Calculated properties

Q: What does r2SCAN+rVV10 give for C₆Cs₂FeMgN₆ in No. 225?
A: The minimum energy separation to the next conduction band for states near the CBM is 0.00 eV, the effective electron mass mn* in the direction of lowest mass is 2.06 m0, the effective electron mass mn* in the direction of largest mass is 2.06 m0, the energy of the lowest opposite-spin conduction state above the conduction band minimum is 0.00 eV, the energy of the next band above the CBM at the same k-point, relative to the CBM is 0.00 eV and the minimum splitting between the top two valence bands near the VBM is 0.00 eV.